Cs2AmBr6 (P-3m1) by r2SCAN+rVV10 => sizes of spin moments (with spin-orbit coupling, Am) 5.11 μB, net spin moment (with spin-orbit coupling) 4.89 μB per formula unit
Nb2P4O15 (P21) by r2SCAN => gap slope with pressure 48.0 meV/GPa, calculated gap slope with log volume -1.73 eV, calculated least direct gap slope with log volume -1.89 eV, hydrostatic bulk modulus 36.1 GPa
V2RhGa (Pmmn) by r2SCAN => largest spin moment within a sphere 1.19 μB, best other order less best altermagnet -4.4 meV per magnetic atom
MnV(PO4)2 (P1) by HSE06 => sizes of the largest moments within atomic spheres (Mn) 4.34 μB, sizes of the largest moments within atomic spheres (V) 1.51 μB
Ga3AsSe3 (Cm) by r2SCAN+rVV10 => electron density of states mass 0.13 m_e, effective density of conduction states at 300 K 1.2e+18 per cm³, distance to the next conduction band 0.57 eV, hole mass 0.77 m_e, hole density of states mass 2.3 m_e, effective density of valence states at 300 K 8.8e+19 per cm³
Fr2S3 (Cmc2_1) by r2SCAN+rVV10 => electrons per atom (filled shells, S 3p) 4.6, band centre from the valence band top (filled shells, S 3p) -2.73 eV
CaAu2Al (Pnma) by r2SCAN => states at Fermi level with spin-orbit coupling 0.32 per eV per atom
LiTlCl4 (C2/m) by r2SCAN with spin–orbit coupling => valence spin splitting 0.00 meV, valence spin splitting coefficient α 0.00 eV Å, conduction spin splitting 0.00 meV, conduction spin splitting coefficient α 0.00 eV Å
Li4BeBr6 (Cc) by r2SCAN+rVV10 => electron mass (at 6° from c) 0.41 m_e, electron mass (across that direction) 0.42 m_e
pyroxene LiGe2VO6 by r2SCAN+U shifted to the HSE06 gap => refractive index at long wavelengths 1.83, electronic permittivity 3.34, refractive index at 589 nm 1.86, birefringence at long wavelengths 0.058, birefringence at 589 nm 0.067, Abbe number 40
ordered Zr0.25Ti0.75N (Cmmm) by r2SCAN => permittivity at 633 nm (ε1) -9.6, permittivity at 633 nm (ε2) 2.5
C19H15BrN2O (P-1) by r2SCAN+rVV10 => calculated band gap 1.80 eV
Tl2MgU2Se6 (C2/m) by r2SCAN+rVV10 => states at Fermi level with spin-orbit coupling 0.24 per eV per atom
Na2CdMnCl6 (R3) by r2SCAN+U => energy above hull 21 meV/atom, density 2.98 g/cm³
Sr3ZnSn2 (Pnma) by r2SCAN => field gradient Vzz (Zn) 8.46 ×10²¹ V/m², field gradient's asymmetry (Zn) 0.07, quadrupole coupling size (Zn) 25.0 MHz, highest NQR line (Zn) 7.48 MHz
TeSe2 (Cmmm) by r2SCAN+rVV10 => unscreened plasma energy of free electrons 3.09 eV, least unscreened plasma energy over polarisations 0.61 eV, lowest plasmon 5.66 eV, sunlight absorbed by an opaque piece 46 %, daylight through a 10 nm film 26 %, width of hyperbolic range 1.93 eV
Co3Pd (I4/mmm) by r2SCAN => unscreened plasma energy of free electrons 6.71 eV, least unscreened plasma energy over polarisations 6.63 eV, plasmonic quality −ε1/ε2 at 633 nm 0.48, sunlight absorbed by an opaque piece 29 %, daylight through a 10 nm film 20 %, width of hyperbolic range 0.00 eV
NaAuP (C2/m) by r2SCAN => interband ε2 (0.5 eV) 6.3, interband ε2 (0.75 eV) 9.6, interband ε2 (1 eV) 7.3, interband ε2 (1.25 eV) 6.7, interband ε2 (1.5 eV) 5.3, interband ε2 (2 eV) 8.8
MgIn2 (Cmcm) by r2SCAN => reflectance (450 nm) 91 %, reflectance (550 nm) 91 %, reflectance (633 nm) 91 %, reflectance (650 nm) 91 %
AuGaGe (F-43m) by r2SCAN => states at the Fermi level 0.28 per eV per atom
Pd6GeSb2 (P-62m) by r2SCAN => mean Bader basin volume (Pd) 16.9 Å³, mean Bader basin volume (Ge) 12.5 Å³, mean Bader basin volume (Sb) 18.3 Å³
Sc4Pt2Cu3 (P-3m1) by r2SCAN => plasma frequency 3.47 eV, rms Fermi velocity 3.54 ×10⁵ m/s, resistivity times mean free path 15.9 ×10⁻¹⁶ Ω m², lowest plasma frequency 2.93 eV, highest plasma frequency 3.71 eV, resistivity times mean free path along best axis 14.3 ×10⁻¹⁶ Ω m²
Ca5AgGa4 (P4/mmm) by r2SCAN => electrons per atom (filled shells, Ag 4d) 9.9, band centre from the Fermi level (filled shells, Ag 4d) -4.88 eV, electrons per atom (filled shells, Ga 4s) 1.6, band centre from the Fermi level (filled shells, Ga 4s) -5.86 eV, electrons per atom (filled shells, Ga 4p) 2.7, band centre from the Fermi level (filled shells, Ga 4p) -1.47 eV
Nb3Co5B2 (P4/mbm) by r2SCAN => field gradient Vzz (B) 0.12 ×10²¹ V/m², field gradient's asymmetry (B) 0.49, quadrupole coupling size (B) 0.121 MHz, highest NQR line (B) 0.063 MHz